At the r2SCAN+rVV10 level, the reaction Si-O + HCl → Si-Cl + H-O of one molecule with one Si-O bond in densified vitreous SiO2 (at one typical 1.62 Å bond of the attacked SiO4 unit, leaving O shared by 2 Si with a bond angle of 137°, transition-state values) (remark: the glass is a bond-switching model; the highest of 2 saddles) shows a distance from the attacked Si to the leaving O of 1.98 Å, a distance from the attacked Si to the molecule's Cl of 2.13 Å, a distance from the molecule's Cl to the transferred H of 2.03 Å and a distance from the leaving O to the transferred H of 0.99 Å.

At the r2SCAN+rVV10 level, the reaction Si-O + CH3OH → Si-OCH3 + H-O of one molecule with one Si-O bond in Si32C16O48H32 supercell representing OSG (SiCOH) with one CH2 bridge per three oxygen bridges (for a single Si–O bond of 1.62 Å chosen as representative, the attacked Si having 3 O and 1 C nearest neighbours and the leaving O having 2 Si subtending 143°, molecule adjacent prior to reaction) (remark: the glass is a bond-switching model) shows a distance from the attacked Si to the leaving O of 1.63 Å, a distance from the attacked Si to the molecule's O of 3.80 Å, a distance from the molecule's O to the transferred H of 0.97 Å and a distance from the leaving O to the transferred H of 2.08 Å.

According to r2SCAN+rVV10, the reaction Si-O + NH3 → Si-NH2 + H-O of one molecule with one Si-O bond in amorphous CaMgSi2O6 (at one 1.7 Å bond picked for a low transition state, with the attacked Si bonded to 5 O, and the leaving O to 2 Si at an angle of 126° to the bond, at the transition state) (remark: a learned potential made the glass; other bonds change too) has a distance from the attacked Si to the leaving O of 2.36 Å, a distance from the attacked Si to the molecule's N of 1.92 Å, a distance from the molecule's N to the transferred H of 1.04 Å and a distance from the leaving O to the transferred H of 1.65 Å.

At the r2SCAN+rVV10 level, the reaction Si-O + H2 → Si-H + H-O of one molecule with one Si-O bond in amorphous MgSiO3 (at one 1.63 Å bond picked as typical, with the attacked Si bonded to 4 O, and the leaving O to 1 Si and 2 Mg at angles of 117° and 125° to the bond, with the molecule beside it, before it reacts) (remark: a learned potential made the glass) shows a distance from the attacked Si to the leaving O of 1.64 Å, a distance from the attacked Si to the molecule's attacking H of 3.19 Å, a distance from the molecule's attacking H to the transferred H of 0.75 Å and a distance from the leaving O to the transferred H of 2.01 Å.